DFT results

Task: estimate the vdW-DF2 result for strontium incorporated on the cesium sublattice (Sr(Cs)) in Cs2NaInH6 (space group Fm-3m, #225) (substitution level 1/8) (remark: doubtful).
Answer: total spin magnetic moment of the cell 0.001 Bohr magnetons and highest spin moment of any atom 0.000 Bohr magnetons